Computed values

| crystal | space group | functional | remark | calculated band-gap energy [eV] |
|---|---|---|---|---|
| La2IrO6 | P42/mnm | r²SCAN | - | 0.77 |
| Ca5Sb2Te2 | Cmce | HSE06 | - | 1.32 |
| PtSeS | P3m1 | HSE06 | - | 0.68 |
| Sr4V4O11 | Cmmm | HSE06 | - | 0.00 |
| LiGaGeO4 | Imma | HSE06 | - | 5.38 |
| Zn3Al2SeS5 | P1 | HSE06 | - | 3.60 |
| Nd3Mg4In4 | Immm | r2SCAN+rVV10 | 4f levels left out | 0.00 |
| LaBiF6 | Amm2 | r²SCAN | - | 5.62 |